When the sublimation 1/2 Fe2(C4H14NSi2)4(s) → FeC8H28N2Si4(g) (C4H14NSi2 has SMILES C[SiH](C)[N-][SiH](C)C) (molecular solid, space group: P-1, formula units per primitive cell: 1) is calculated with r2SCAN+rVV10//rev-vdW-DF2 (remark: the same calculation in rev-vdW-DF2 missed its lab check on differences between like compounds; the crystal's bond lengths may be wrong, to judge by measurements), the electronic sublimation energy (no vibrational corrections) is 187.2 kJ mol⁻¹ and the ΔH_subl at 298 K (est., static energy less 2RT) is 182.2 kJ mol⁻¹.

When the sublimation Zn4(OtBu)4(Et)4(s) → Zn4(OtBu)4(Et)4(g) (molecular crystal, space group P-1, 2 formula units per primitive cell, an ordered model of a disordered crystal) is calculated with rev-vdW-DF2 (remark: this method missed its lab check on differences between like compounds; this functional's sublimation energies depend on the pseudopotentials), the electronic sublimation energy (no vibrational corrections) is 145.6 kJ mol⁻¹, the ΔH_subl at 298 K (est., static energy less 2RT) is 140.7 kJ mol⁻¹, the negative of the intermolecular lattice energy is 152.1 kJ mol⁻¹ and the energy change on relaxing an isolated molecule from its crystal geometry is -6.5 kJ mol⁻¹.